Simulation summary

At the HSE level, interstitial Tc (Tcᵢ) in c-silicon (charge -1, spin 1, about Td symmetry, nucleus: Si with 4 Si at 2.36 Å, 6.08 Å from the atom with the most spin, mean of 24 alike) (remark: sensitive to the k-mesh; the isotropic part lacks core polarization) shows a weakest principal silicon-29 hyperfine coupling of -1.91 MHz, a middle principal silicon-29 HFC value by magnitude of -1.94 MHz and a largest-magnitude principal value of the ²⁹Si hyperfine tensor of -2.74 MHz.
At the optB88-vdW//rev-vdW-DF2 level, the surface reaction cyclo[C(CH₂CH₃)CH₂CH₂CH₂CH₂CH](ads) → cyclo[C(CH₂CH₃)CH₂CH₂CH₂CHCH](ads) + H(ads) on Mo(111) (remark: the same calculation in rev-vdW-DF2 missed its lab check) shows a barrier height from the adsorbed reactant to the transition state of 0.20 eV and an ETS − E(gas-phase reactant) of -1.21 eV.
According to optB88-vdW//r2SCAN+rVV10, the reaction N-H* + SiMe3(NMe2) → N-SiMe3* + HNMe2 (SiMe3(NMe2) = (dimethylamino)trimethylsilane) on NH₂-covered SiO₂(101) in the α-cristobalite phase with an areal density of 4.9 NH₂/nm² (1.63 nm² supercell) (remark: not checked against measurements; the slab has a lower form; the surface is metastable, as it has a lower form) has a reaction energy from the separated reactants to the adsorbed products of -1.00 eV, an energy of the separated products relative to the separated reactants of -0.50 eV and an energy required to desorb the gaseous product of 0.50 eV.
At the r²SCAN level, a Zn atom (bonded to 4 O; 3.82 Å from the defect) at interstitial H (charge -1; as a hydroxyl; nearest metals Ga at 2.5 Å, Zn at 2.7 Å, In at 2.8 Å, Ga at 3.4 Å and Zn at 3.6 Å) in amorphous In-Ga-Zn oxide (In:Ga:Zn = 1:1:4) (remark: such values missed their lab check; a learned potential made the glass; metals trap two of the electrons, and in HSE06 such forms are almost never as stable as charge +1; includes a lasting rearrangement of the glass; the sign means little, as η is near 1) shows a nuclear quadrupole coupling constant C_Q of ⁶⁷Zn of 25.2 MHz and an EFG asymmetry parameter η of 0.91.
According to RPBE//r2SCAN+rVV10, the reaction H2O(g) → OH* + H* (dissociative adsorption; OH goes to the Ga atom and H to the N atom) at two bonded surface atoms (bare Ga and bare N) on clean (112̄0) face of GaN (1.14 nm² surface cell) (remark: r2SCAN+rVV10 missed its lab check on barriers) has an activation energy from the adsorbed state of 1.03 eV, a transition state energy with respect to the isolated reactants of 0.10 eV and a reverse barrier of 1.20 eV.
At the PBEsol ΔSCF on r2SCAN+rVV10 geometries level, an Al atom (bonded to O and 2 C, and to 3 Ru of the surface) of intact adsorbed AlMe2(OiPr) on clean Ru(0001) surface (areal coverage of 0.99 per square nanometer) (remark: not checked against measurements; at best metastable, as a reacted form is lower) shows a core-level Al 2p3/2 binding-energy shift (relative to Al bonded to O and 2 C in gaseous AlMe2(OiPr), after adding the adsorbate-free surface's work function) of -1.43 eV.
According to transition-state theory on ωB97M-V//r2SCAN+rVV10, ethanethiol adsorbed on a-Al₂O₃ slab with 7.2 surface OH per nm² (1.11 nm² supercell) (remark: not checked against measurements; one patch of a glass that a learned potential made; the slab has a lower form) has an activation energy for molecular desorption from the Arrhenius equation at 250 °C of 0.74 eV, a base-10 logarithm of the rate constant for desorption of the intact molecule in s⁻¹ at 150 °C of 8.2, a base-10 logarithm of the rate constant for desorption of the intact molecule in s⁻¹ at 250 °C of 9.9, a base-10 logarithm of the rate constant for desorption of the intact molecule in s⁻¹ at 350 °C of 11.1 and a base-10 logarithm of the rate constant for desorption of the intact molecule in s⁻¹ at 450 °C of 11.9.
According to r2SCAN-D4//ωB97X-D3(BJ), the gas-phase ion-pair formation e⁻ + Ta(NtBu) → Ta⁻ + NtBu⁺ (rearranged) + e⁻ (remark: not checked against measurements; an atom's spin-orbit lowering may be too small) has a thermochemical threshold at 0 K of 11.40 eV.
At the r2SCAN ΔSCF level, an In atom (neighbours O at 2.03, 2.07, 2.09 and 2.10 Å; nearest metal Zn at 3.23 Å; 2.64 Å from the defect) at interstitial H (charge +1; as a hydroxyl; nearest metals Zn at 2.5 Å, Zn at 2.6 Å, In at 2.6 Å, In at 2.6 Å and In at 2.8 Å) in amorphous phase of In-Ga-Zn-O with 5:1:6 cation stoichiometry (remark: not checked against measurements; a learned potential made the glass; without the cell's charged background, about 0.2 eV higher per unit of positive charge) shows an In 3d core-level shift (CLS) from the mean In binding energy in the pristine film of 0.80 eV.
At the HSE06 ΔSCF on r2SCAN geometries level, an O atom (neighbours Ga at 1.91 Å (which has 4 O), In at 2.14 Å (5 O), In at 2.14 Å (5 O), Zn at 2.43 Å (4 O); 2.69 Å from the defect) at an O vacancy holding one H (charge -1; as H on metal; the missing O was bonded to 1 In and 2 Ga; nearest metals Ga at 1.5 Å, Ga at 1.7 Å, In at 2.7 Å, Zn at 3.1 Å and In at 3.5 Å) in amorphous phase of In-Ga-Zn-O with 1:3:2 cation stoichiometry (remark: not checked against measurements; a learned potential made the glass; metals trap two of the electrons, and in HSE06 such forms are almost never as stable as charge +1; without the cell's charged background, about 0.2 eV higher per unit of positive charge) shows an O 1s core-level shift (CLS) from the mean O binding energy in the pristine film of -0.64 eV.
According to GGA-PBEsol, RhAl (CsCl prototype), Σ3 (112)[11̄0] symmetric tilt grain boundary, Mn on Rh site (A = 0.87 nm² per solute) (remark: not checked against measurements) has a Δ(2γ_int) per solute atom in the Rice-Wang model, solute at its most stable site on either fracture surface (negative = embrittling) of -0.50 eV.
According to LAK, shandite (Ni₃Pb₂S₂) (at the r2SCAN equilibrium geometry) has a ballistic-limit conductance per cross-sectional area, current crossing the (0001) plane of 0.197 ×10¹⁵ S/m², a ballistic-limit conductance per cross-sectional area, current crossing the (101̄0) plane of 0.262 ×10¹⁵ S/m², a ballistic-limit conductance per cross-sectional area, current crossing the (112̄0) plane of 0.259 ×10¹⁵ S/m² and a ballistic-limit conductance per cross-sectional area, current crossing the (101̄1) plane of 0.254 ×10¹⁵ S/m².
According to B2GP-PLYP-D3(BJ)//ωB97X-D3(BJ), gaseous ZnEt2(SMe2) (name: (dimethyl sulfide)diethylzinc) (remark: not checked against measurements) has an ionization energy without geometry relaxation of 7.98 eV and an adiabatic ionization energy of 7.13 eV.
According to r²SCAN, Mn_In at the (0001) I2 stacking fault in InN (indium nitride) [P6₃mc, No. 186] (net charge -1 e) (remark: not checked against measurements) has a dopant segregation energy at the site closest to the fault plane, taken from the side of the polar fault with the lower dopant energy, negative values meaning segregation is favored of 0.068 eV and a minimum segregation energy over sites near the planar fault, for the side of the polar fault on which the defect has the lower energy, negative if bound to the fault of -0.003 eV.
According to r²SCAN, a free-standing 1.77 nm thick (100) film of CoSi2 [Fm-3m] (13 atomic layers, both faces Si-terminated, 300 K, current along [011]) (remark: not checked against measurements) has a ballistic conductance per unit width at E − EF = -0.2 eV of 19.0 G₀/nm, a ballistic conductance per unit width at E − EF = -0.1 eV of 19.5 G₀/nm, a ballistic conductance per unit width at E − EF = +0.1 eV of 18.0 G₀/nm and a ballistic conductance per unit width at E − EF = +0.2 eV of 16.6 G₀/nm.
According to rev-vdW-DF2, O at a subsurface interstitial site of Si-terminated C54-TiSi₂(111) (axes a < b < c, the most weakly bound atom of an adsorbed layer of 10.3 O atoms/nm² (7 per cell), with the others left on the surface, most stable site up to 2.15 Å deep) (remark: the clean surface is partly reconstructed; metastable, as a structure with another adatom moved lies lower) has a z(O) − z(top atoms of clean surface) of -1.81 Å, a shortest O–Si distance of 1.80 Å, a shortest O–Ti distance of 2.05 Å, a nearest-neighbor O–O distance between this atom and the rest of the layer of 2.63 Å and a Bader charge on O of -1.54 e.